Relaxed structures from a DFT study of interstitial Pt at the Lomer edge dislocation in Si (Fd-3m)

They can include metastable forms and reference structures, such as a clean host or a free molecule. Learned potentials proposed many of the starting structures, and made any amorphous part.

The defect in the dipole's cell (PtSi560), relaxed in r2SCAN:
561
Lattice="19.118 -19.3038 -1.9265 19.1181 19.3038 1.9234 0 0 15.3992" pbc="T T T"
Si 19.212 -17.245 -0.005
Si 21.226 -15.86 -0.005
Si 17.4 -15.839 -0.005
Si 15.89 -11.691 0.003
Si 19.629 -11.741 -0.002
Si 23.474 -11.724 -0.004
Si 12.125 -11.567 0.005
Si 25.453 -10.355 -0.006
Si 10.196 -10.297 0.004
Si 14.048 -10.302 0.002
Si 17.779 -10.326 0.001
Si 21.55 -10.345 -0.004
Si 8.277 -6.473 0.002
Si 12.116 -6.474 0.001
Si 15.823 -6.314 0
Si 19.525 -6.195 -0.002
Si 23.388 -6.167 -0.007
Si 27.354 -6.019 -0.007
Si 31.278 -6.022 -0.012
Si 10.197 -5.238 0
Si 6.496 -5.023 0
Si 13.898 -5.025 0
Si 17.573 -4.816 -0.001
Si 21.387 -4.804 -0.002
Si 25.278 -4.741 -0.009
Si 33.347 -4.736 -0.008
Si 29.314 -4.548 -0.008
Si 9.005 -1.243 -0.001
Si 11.386 -1.244 -0.001
Si 5.419 -0.762 -0.001
Si 14.97 -0.762 -0.002
Si 1.551 -0.706 -0.002
Si 18.837 -0.705 -0.002
Si 22.704 -0.661 -0.004
Si 35.917 -0.665 -0.006
Si 31.976 -0.55 -0.005
Si 26.638 -0.546 -0.016
Si 18.876 -18.588 1.92
Si 17.583 -14.487 1.923
Si 21.401 -14.491 1.921
Si 19.533 -13.107 1.923
Si 23.401 -13.128 1.92
Si 15.819 -13.007 1.927
Si 10.197 -9.016 1.928
Si 14.049 -9.016 1.926
Si 17.781 -8.988 1.925
Si 21.55 -8.954 1.921
Si 25.457 -8.919 1.921
Si 29.321 -8.914 1.915
Si 8.267 -7.749 1.926
Si 12.127 -7.75 1.926
Si 15.891 -7.627 1.925
Si 19.624 -7.563 1.923
Si 23.467 -7.567 1.919
Si 27.386 -7.462 1.922
Si 10.196 -3.992 1.925
Si 6.589 -3.722 1.925
Si 13.804 -3.723 1.924
Si 17.38 -3.459 1.923
Si 21.201 -3.432 1.923
Si 25.133 -3.344 1.911
Si 33.486 -3.342 1.918
Si 29.315 -3.091 1.935
Si 8.509 -2.476 1.924
Si 11.884 -2.477 1.924
Si 4.996 -2.095 1.924
Si 15.395 -2.095 1.923
Si 19.184 -2.048 1.923
Si 23.035 -2.011 1.922
Si 35.59 -2.018 1.918
Si 27.004 -1.887 1.912
Si 31.591 -1.895 1.922
Si 7.944 1.901 1.922
Si 12.443 1.901 1.922
Si 3.948 2.027 1.922
Si 16.437 2.029 1.921
Si 20.289 2.064 1.92
Si 34.539 2.101 1.916
Si 24.038 2.158 1.883
Si 27.625 2.42 1.946
Si 10.193 3.12 1.92
Si 6.051 3.351 1.921
Si 14.335 3.351 1.921
Si 18.276 3.446 1.921
Si 22.071 3.505 1.906
Si 25.711 3.701 1.936
Si 32.908 3.69 1.938
Si 8.26 7.495 1.919
Si 12.131 7.493 1.917
Si 16.039 7.573 1.915
Si 19.875 7.573 1.92
Si 23.615 7.624 1.924
Si 27.384 7.741 1.929
Si 10.196 8.94 1.916
Si 14.063 8.936 1.909
Si 17.955 8.963 1.918
Si 21.726 8.986 1.922
Si 25.461 9.007 1.926
Si 23.687 12.993 1.924
Si 16.12 13.141 1.919
Si 19.985 13.111 1.922
Si 18.122 14.5 1.921
Si 21.937 14.489 1.923
Si 30.986 2.424 1.954
Si 29.306 3.951 1.95
Si 19.21 -17.245 3.848
Si 21.225 -15.861 3.847
Si 17.397 -15.841 3.849
Si 19.629 -11.74 3.848
Si 23.474 -11.725 3.845
Si 25.453 -10.357 3.844
Si 17.779 -10.325 3.849
Si 21.551 -10.344 3.846
Si 15.824 -6.314 3.849
Si 19.527 -6.195 3.848
Si 23.397 -6.166 3.843
Si 31.325 -6.063 3.813
Si 6.5 -5.024 3.85
Si 13.898 -5.025 3.85
Si 17.573 -4.816 3.848
Si 21.388 -4.802 3.848
Si 25.289 -4.737 3.836
Si 33.382 -4.746 3.838
Si 29.401 -4.596 3.819
Si 9.006 -1.243 3.849
Si 11.386 -1.245 3.849
Si 5.425 -0.762 3.848
Si 14.965 -0.762 3.847
Si 1.565 -0.706 3.847
Si 18.824 -0.703 3.846
Si 22.686 -0.655 3.845
Si 35.945 -0.665 3.841
Si 32.045 -0.559 3.846
Si 26.42 -0.489 3.758
Si 7.555 0.55 3.847
Si 12.834 0.551 3.847
Si 3.62 0.674 3.847
Si 16.767 0.676 3.846
Si 20.629 0.721 3.847
Si 34.141 0.771 3.838
Si 24.408 0.879 3.814
Si 10.194 4.582 3.845
Si 6.175 4.749 3.846
Si 14.213 4.748 3.846
Si 18.102 4.816 3.846
Si 21.909 4.839 3.847
Si 25.605 5.022 3.85
Si 8.234 6.047 3.845
Si 12.154 6.046 3.844
Si 16.104 6.176 3.844
Si 19.962 6.212 3.847
Si 23.678 6.313 3.849
Si 17.965 10.349 3.843
Si 21.732 10.32 3.847
Si 14.075 10.363 3.831
Si 16.052 11.733 3.839
Si 19.89 11.742 3.845
Si 23.621 11.68 3.848
Si 12.158 11.809 3.823
Si 22.13 15.845 3.847
Si 18.31 15.869 3.845
Si 20.324 17.254 3.846
Si 15.89 -11.69 3.85
Si 12.125 -11.566 3.852
Si 10.196 -10.297 3.852
Si 14.048 -10.301 3.851
Si 8.28 -6.475 3.851
Si 12.117 -6.475 3.85
Si 27.383 -6.009 3.85
Si 10.198 -5.239 3.85
Si 28.091 1.204 3.918
Si 30.508 1.17 3.9
Si 33.008 5.005 3.854
Si 29.309 5.224 3.857
Si 27.392 6.466 3.853
Si 31.23 6.46 3.852
Si 25.463 10.291 3.85
Pt 28.61 -1.151 4.868
Si 29.645 -3.093 5.671
Si 18.868 -18.588 5.774
Si 17.584 -14.486 5.773
Si 21.401 -14.491 5.772
Si 19.534 -13.106 5.772
Si 23.401 -13.128 5.77
Si 15.821 -13.004 5.775
Si 10.197 -9.016 5.777
Si 14.049 -9.016 5.776
Si 17.78 -8.988 5.774
Si 21.551 -8.953 5.771
Si 25.455 -8.92 5.768
Si 29.321 -8.911 5.765
Si 12.127 -7.75 5.776
Si 8.267 -7.749 5.777
Si 15.891 -7.627 5.775
Si 19.623 -7.563 5.773
Si 23.468 -7.565 5.771
Si 27.384 -7.465 5.765
Si 10.198 -3.994 5.775
Si 6.597 -3.724 5.775
Si 13.8 -3.725 5.775
Si 17.367 -3.461 5.774
Si 21.168 -3.431 5.772
Si 25.042 -3.388 5.78
Si 33.625 -3.366 5.77
Si 8.513 -2.477 5.774
Si 11.883 -2.477 5.775
Si 5.009 -2.095 5.774
Si 15.388 -2.095 5.773
Si 19.164 -2.046 5.773
Si 22.993 -2.008 5.778
Si 35.664 -2.021 5.769
Si 31.788 -1.927 5.767
Si 26.567 -1.648 5.783
Si 7.944 1.901 5.772
Si 12.442 1.901 5.772
Si 3.948 2.027 5.773
Si 16.436 2.029 5.772
Si 20.288 2.065 5.773
Si 24.056 2.145 5.789
Si 34.534 2.099 5.771
Si 27.604 2.489 5.802
Si 30.983 2.451 5.798
Si 10.193 3.12 5.771
Si 6.051 3.35 5.772
Si 14.334 3.351 5.772
Si 18.275 3.447 5.772
Si 22.081 3.494 5.778
Si 25.684 3.737 5.784
Si 32.912 3.699 5.777
Si 29.308 3.984 5.785
Si 8.261 7.495 5.77
Si 12.132 7.494 5.769
Si 16.037 7.577 5.77
Si 19.874 7.574 5.773
Si 23.614 7.624 5.775
Si 27.382 7.742 5.778
Si 10.198 8.94 5.768
Si 14.061 8.942 5.767
Si 17.954 8.965 5.771
Si 21.726 8.987 5.773
Si 25.46 9.008 5.776
Si 23.692 12.992 5.773
Si 16.142 13.131 5.763
Si 19.996 13.107 5.77
Si 18.139 14.498 5.77
Si 21.945 14.489 5.773
Si 29.347 -4.502 7.643
Si 19.21 -17.245 7.698
Si 21.224 -15.861 7.697
Si 17.397 -15.841 7.699
Si 15.89 -11.689 7.7
Si 19.629 -11.74 7.697
Si 23.474 -11.724 7.695
Si 12.127 -11.564 7.704
Si 25.452 -10.356 7.693
Si 10.197 -10.296 7.703
Si 14.049 -10.299 7.702
Si 17.779 -10.325 7.699
Si 21.551 -10.344 7.696
Si 8.279 -6.476 7.702
Si 12.116 -6.476 7.702
Si 15.822 -6.316 7.701
Si 19.523 -6.196 7.699
Si 23.386 -6.172 7.702
Si 27.373 -5.992 7.671
Si 31.288 -6.007 7.676
Si 10.198 -5.239 7.701
Si 6.499 -5.024 7.701
Si 13.897 -5.025 7.7
Si 17.57 -4.817 7.699
Si 21.384 -4.803 7.697
Si 25.275 -4.749 7.708
Si 33.375 -4.74 7.695
Si 9.005 -1.244 7.699
Si 11.385 -1.245 7.7
Si 5.423 -0.761 7.7
Si 14.964 -0.762 7.699
Si 1.559 -0.705 7.7
Si 18.822 -0.703 7.7
Si 22.676 -0.656 7.708
Si 35.932 -0.663 7.698
Si 32.007 -0.549 7.693
Si 7.553 0.55 7.698
Si 12.834 0.55 7.698
Si 3.617 0.673 7.699
Si 16.766 0.676 7.699
Si 20.624 0.722 7.7
Si 24.425 0.84 7.745
Si 34.12 0.769 7.699
Si 28.09 1.229 7.706
Si 30.482 1.194 7.703
Si 10.194 4.582 7.696
Si 6.175 4.749 7.697
Si 14.212 4.749 7.697
Si 18.102 4.817 7.698
Si 21.907 4.841 7.706
Si 25.601 5.032 7.712
Si 33.011 5.008 7.699
Si 29.312 5.233 7.708
Si 8.234 6.047 7.695
Si 12.154 6.047 7.695
Si 16.104 6.176 7.696
Si 19.961 6.213 7.701
Si 23.674 6.318 7.704
Si 27.392 6.47 7.705
Si 31.233 6.465 7.702
Si 21.73 10.321 7.699
Si 25.462 10.291 7.701
Si 14.067 10.376 7.694
Si 17.962 10.353 7.697
Si 16.049 11.739 7.695
Si 19.888 11.744 7.698
Si 23.621 11.681 7.699
Si 12.146 11.831 7.687
Si 22.151 15.843 7.698
Si 18.361 15.863 7.696
Si 20.353 17.254 7.697
Si 26.502 -0.445 7.783
Si 18.859 -18.59 9.622
Si 17.583 -14.486 9.623
Si 21.401 -14.49 9.621
Si 19.533 -13.106 9.622
Si 23.401 -13.127 9.62
Si 15.821 -13.003 9.625
Si 10.198 -9.017 9.63
Si 14.047 -9.019 9.63
Si 17.778 -8.991 9.626
Si 21.546 -8.957 9.623
Si 25.456 -8.913 9.612
Si 29.317 -8.904 9.611
Si 8.268 -7.75 9.628
Si 12.127 -7.751 9.627
Si 15.889 -7.629 9.627
Si 19.621 -7.565 9.624
Si 23.461 -7.57 9.623
Si 27.385 -7.45 9.602
Si 10.196 -3.992 9.625
Si 6.588 -3.722 9.625
Si 13.803 -3.724 9.625
Si 17.38 -3.46 9.624
Si 21.2 -3.434 9.624
Si 25.142 -3.336 9.622
Si 33.48 -3.338 9.618
Si 29.314 -3.079 9.594
Si 8.508 -2.477 9.624
Si 11.883 -2.478 9.625
Si 4.995 -2.096 9.624
Si 15.395 -2.096 9.623
Si 19.184 -2.049 9.623
Si 23.035 -2.014 9.625
Si 35.585 -2.016 9.62
Si 27.022 -1.877 9.621
Si 31.585 -1.888 9.617
Si 7.944 1.901 9.623
Si 12.442 1.901 9.623
Si 3.947 2.027 9.624
Si 16.436 2.029 9.624
Si 20.288 2.066 9.627
Si 34.532 2.101 9.622
Si 27.614 2.477 9.629
Si 30.991 2.452 9.619
Si 10.193 3.12 9.622
Si 6.05 3.35 9.622
Si 14.334 3.351 9.622
Si 18.275 3.447 9.624
Si 22.077 3.498 9.64
Si 25.692 3.727 9.634
Si 32.914 3.704 9.622
Si 29.311 3.981 9.629
Si 8.261 7.497 9.619
Si 12.131 7.496 9.619
Si 16.036 7.578 9.621
Si 19.874 7.575 9.626
Si 23.613 7.628 9.63
Si 27.383 7.744 9.63
Si 10.197 8.943 9.617
Si 14.06 8.944 9.619
Si 17.954 8.966 9.623
Si 21.725 8.989 9.626
Si 25.46 9.009 9.628
Si 23.692 12.991 9.626
Si 16.135 13.133 9.626
Si 19.993 13.107 9.625
Si 18.135 14.499 9.623
Si 21.944 14.488 9.624
Si 24.048 2.151 9.662
Si 19.207 -17.246 11.546
Si 21.223 -15.861 11.546
Si 17.395 -15.843 11.547
Si 19.628 -11.741 11.547
Si 23.474 -11.722 11.543
Si 25.454 -10.352 11.539
Si 21.548 -10.346 11.547
Si 19.523 -6.197 11.548
Si 23.389 -6.164 11.545
Si 27.351 -6.017 11.536
Si 31.275 -6.018 11.531
Si 17.572 -4.817 11.548
Si 21.385 -4.806 11.548
Si 25.278 -4.735 11.543
Si 33.345 -4.734 11.541
Si 29.31 -4.549 11.522
Si 9.005 -1.243 11.549
Si 11.386 -1.244 11.549
Si 5.418 -0.762 11.549
Si 14.97 -0.763 11.548
Si 1.55 -0.706 11.548
Si 18.837 -0.706 11.548
Si 35.914 -0.664 11.545
Si 26.644 -0.536 11.55
Si 31.971 -0.543 11.545
Si 7.551 0.549 11.547
Si 12.837 0.549 11.547
Si 3.612 0.672 11.548
Si 16.774 0.674 11.547
Si 20.643 0.718 11.548
Si 34.105 0.767 11.545
Si 10.194 4.582 11.546
Si 6.175 4.75 11.546
Si 14.212 4.749 11.547
Si 18.102 4.817 11.549
Si 33.012 5.009 11.548
Si 8.234 6.048 11.544
Si 12.153 6.048 11.544
Si 16.103 6.177 11.547
Si 14.06 10.383 11.54
Si 17.961 10.353 11.549
Si 16.048 11.737 11.548
Si 12.138 11.843 11.529
Si 22.128 15.845 11.548
Si 18.306 15.871 11.547
Si 20.321 17.254 11.547
Si 15.887 -11.694 11.554
Si 12.123 -11.573 11.559
Si 10.198 -10.299 11.555
Si 14.045 -10.305 11.555
Si 17.777 -10.328 11.551
Si 8.277 -6.474 11.552
Si 12.115 -6.475 11.551
Si 15.823 -6.314 11.55
Si 10.196 -5.238 11.55
Si 6.495 -5.023 11.55
Si 13.897 -5.025 11.55
Si 22.706 -0.66 11.55
Si 24.507 0.779 11.553
Si 28.114 1.242 11.553
Si 30.498 1.235 11.554
Si 21.907 4.842 11.561
Si 25.607 5.027 11.558
Si 29.314 5.227 11.555
Si 19.96 6.214 11.554
Si 23.678 6.314 11.554
Si 27.395 6.467 11.554
Si 31.233 6.463 11.552
Si 21.731 10.32 11.553
Si 25.464 10.29 11.554
Si 19.888 11.742 11.55
Si 23.622 11.679 11.551
Si 18.86 -18.59 13.471
Si 17.584 -14.486 13.471
Si 21.402 -14.489 13.47
Si 19.533 -13.106 13.471
Si 23.402 -13.125 13.468
Si 15.818 -13.008 13.481
Si 10.197 -9.016 13.478
Si 14.048 -9.017 13.477
Si 17.779 -8.99 13.475
Si 21.548 -8.955 13.47
Si 25.451 -8.921 13.467
Si 29.313 -8.911 13.464
Si 12.127 -7.75 13.476
Si 8.267 -7.749 13.477
Si 15.891 -7.628 13.475
Si 19.622 -7.565 13.473
Si 23.463 -7.567 13.468
Si 27.377 -7.466 13.464
Si 10.196 -3.992 13.475
Si 6.587 -3.721 13.475
Si 13.804 -3.723 13.474
Si 17.383 -3.459 13.473
Si 21.206 -3.434 13.472
Si 25.152 -3.339 13.468
Si 33.472 -3.34 13.467
Si 29.313 -3.1 13.458
Si 8.508 -2.476 13.474
Si 11.884 -2.477 13.474
Si 4.993 -2.096 13.474
Si 15.397 -2.096 13.473
Si 19.189 -2.05 13.473
Si 23.045 -2.016 13.472
Si 35.579 -2.018 13.469
Si 27.046 -1.893 13.464
Si 31.575 -1.894 13.467
Si 7.943 1.901 13.472
Si 12.444 1.9 13.472
Si 3.946 2.027 13.472
Si 16.442 2.027 13.472
Si 20.296 2.062 13.472
Si 24.089 2.111 13.475
Si 34.527 2.098 13.47
Si 27.619 2.472 13.481
Si 30.998 2.467 13.481
Si 10.193 3.119 13.47
Si 14.337 3.35 13.471
Si 6.049 3.35 13.471
Si 18.281 3.443 13.471
Si 22.102 3.473 13.473
Si 25.699 3.721 13.48
Si 32.921 3.712 13.477
Si 29.311 3.983 13.482
Si 8.26 7.498 13.467
Si 12.129 7.498 13.467
Si 16.033 7.581 13.47
Si 19.869 7.582 13.473
Si 23.619 7.621 13.482
Si 27.388 7.738 13.481
Si 10.195 8.946 13.464
Si 14.055 8.948 13.466
Si 17.951 8.969 13.472
Si 21.729 8.984 13.477
Si 25.465 9.005 13.479
Si 23.687 12.994 13.474
Si 16.118 13.142 13.47
Si 19.983 13.112 13.473
Si 18.12 14.501 13.471
Si 21.936 14.489 13.473
Si 7.551 0.55 15.397
Si 12.837 0.55 15.397
Si 3.613 0.673 15.397
Si 16.774 0.674 15.396
Si 20.643 0.718 15.397
Si 24.505 0.779 15.395
Si 34.107 0.765 15.394
Si 28.118 1.223 15.399
Si 30.501 1.224 15.404
Si 10.193 4.582 15.394
Si 6.175 4.75 15.395
Si 14.212 4.749 15.394
Si 18.104 4.815 15.394
Si 21.905 4.844 15.384
Si 25.618 5.013 15.412
Si 33.008 5.001 15.411
Si 29.31 5.207 15.421
Si 8.234 6.048 15.393
Si 12.153 6.047 15.392
Si 16.106 6.173 15.391
Si 19.96 6.215 15.39
Si 23.687 6.304 15.405
Si 27.399 6.461 15.407
Si 31.227 6.452 15.409
Si 21.728 10.323 15.398
Si 25.462 10.292 15.401
Si 14.058 10.382 15.39
Si 17.956 10.356 15.396
Si 16.041 11.742 15.394
Si 19.884 11.745 15.397
Si 23.619 11.681 15.399
Si 12.131 11.839 15.386
Si 22.125 15.846 15.397
Si 18.301 15.871 15.396
Si 20.317 17.254 15.396
